First-principles data

Formula	Symmetry	Method	Result
monoclinic Ti(SO3)2	P21/c	r2SCAN+U	hole mass (at 6° from [10−1]) 0.85 m_e; hole mass (along b) 2.1 m_e; hole mass (at 16° from [101]) 4.6 m_e
GdHBrF	R-3m	HSE06	calculated band gap 5.43 eV